First-principles data

| crystal | space group | case | functional | remark | result |
|---|---|---|---|---|---|
| Ti2VGe6 | C222, #21 | - | r2SCAN | - | ρ 7.022 g/cc; mean nearest-neighbor separation 2.624 Å; lattice parameter a 4.859 Å; cell length b 8.455 Å; cell parameter along the c axis 6.705 Å; avg. NN distance at the V site (10 neighbors) 2.734 Å |
| Ca3Sb2S4Te2 | R-3m, #166 | (0001)-plane biaxial strain: +0.75% | HSE06+D3(BJ) | - | softest optical mode frequency at q = 0 (negative if unstable) 29.58 cm^-1 |
| TiMo3S5Te3 | P3m1, #156 | - | r2SCAN+D3(BJ) | - | softest optical mode frequency at q = 0 (negative if unstable) 18.01 cm^-1 |
| PdSe2Br6 | P-1, #2 | - | HSE06+D3 | - | calculated direct band gap 2.572 eV |
| CaHP | Pnma | - | r2SCAN | doubtful | direction-averaged optical dielectric constant 6.547; direction-averaged n(0) 2.559 |
| Ti2NbAu | P4/mmm, #123 | - | r2SCAN | - | softest optical mode frequency at q = 0 (negative if unstable) 111.8 cm^-1 |
| MoCu3 | P4/mmm, #123 | - | PBEsol | - | in-plane ρλ product 6.639 10⁻¹⁶ Ω m²; ρ0 × λ (∥ c) 15.32 10⁻¹⁶ Ω m² |
| Sr2NbO4 | I4/mmm, #139 | uniaxial strain ε = +2% along [110] | r2SCAN | - | cell volume per atom 14.7 Å^3/atom |
| Mg2Zn3CdS2Se4 | P1, #1 | - | HSE06 | - | cell volume per atom 23.9 Å^3/atom |
| CaMg2Cu3 | P4/mmm, #123 | - | PBEsol | without LO-TO splitting | highest phonon wavenumber at q = 0 (without LO–TO splitting) 278 cm^-1 |
| rutile vanadium dioxide | - | under an applied pressure of 5 GPa | LDA | - | electronic DOS in a window of about ±0.2 eV centered on the Fermi energy 0.761 states/eV per atom; largest atomic spin magnetic moment 0.000 μB |
| Zn4S2SeTe | I-42m | - | vdW-DF3-opt2 | - | cell volume per atom 22.5 Å^3/atom |
| GeSi6C | R3m, #160 | under an applied pressure of 5 GPa | PBEsol | - | electronic DOS in a window of about ±0.2 eV centered on the Fermi energy 0.073 states/eV per atom |
| rubidium hexafluorotantalate | Fm-3m, #225 | uniaxial strain ε = +1% along [001] | PBEsol | - | softest optical mode frequency at q = 0 (negative if unstable) 18.64 cm^-1; direction-averaged optical dielectric constant 1.702; direction-averaged n(0) 1.305; optical birefringence (extraordinary minus ordinary) -0.002 |
| TiNiGe | Pnma, #62 | uniaxial strain ε = -2% along [010] | LDA | - | calculated band gap 0.00 eV |
| In2Al3As3P2 | R3m, #160 | - | PBEsol | - | cell volume per atom 23.8 Å^3/atom |
| PbHgSTe | Pmm2 | - | r2SCAN | - | calculated direct band gap 1.100 eV |
| Hf3Te2SeH3I3 | Cm | - | LDA | - | harmonic mean of the directional hole effective masses 0.621 m_0; alloy formation enthalpy from the R3m parent compounds HfTeHI and HfSeHI 1.936 meV/atom |
| NbW3 | P4/mmm, #123 | - | RPA@r2SCAN | - | ΔEf -0.05 eV/atom |
| TaMo7 | Im-3m, #229 | - | PBEsol | - | Hill-averaged Poisson ratio 0.295; vL (polycrystal) 6.265 km/s; transverse wave speed cT in a polycrystalline solid 3.379 km/s; ΘD (elastic) 449.6 K |
| Cd3Hg2SeTe4 | R3m, #160 | (10-10)-plane biaxial strain: -0.8% | PBEsol | - | softest optical mode frequency at q = 0 (negative if unstable) 16.18 cm^-1 |
| CdHg2ZnTe4 | P3m1, #156 | - | r2SCAN | doubtful: the gap is so narrow that the bands may be inverted | electron band mass 0.03 m_0 |
| V2W3N5 | P-6m2, #187 | - | r2SCAN | - | electronic DOS in a window of about ±0.2 eV centered on the Fermi energy 0.431 states/eV per atom |
| Cd2Al2S2Se3 | P-3m1, #164 | in the Mg2Al2S2Se3 lattice | HSE06+D3 | - | mean nearest-neighbor separation 2.386 Å; avg. NN distance at the Cd site (6 neighbors) 2.697 Å |